Computed values

- Ti2Co5Ag3 (P3m1): r2SCAN density of states within about 0.4 eV of the Fermi energy 0.825 states/eV per atom, spin polarization near the Fermi level -41.62 %, largest local magnetic moment (spin contribution) 1.954 μ_B
- ZnAl (P4/mmm), cadmium substituting for zinc, site fraction 1/16: r²SCAN+SOC density of states within about 0.4 eV of the Fermi energy 0.313 states/eV per atom
- MgTi4SnC2 (P-6m2), antimony substituting for tin, site fraction 1/4: r2SCAN density of states within about 0.4 eV of the Fermi energy 0.535 states/eV per atom
- inverse Heusler Fe2CoSi (F-43m): r²SCAN+rVV10 density of states within about 0.4 eV of the Fermi energy 0.515 states/eV per atom, spin polarization near the Fermi level -4.20 %, largest local magnetic moment (spin contribution) 2.807 μ_B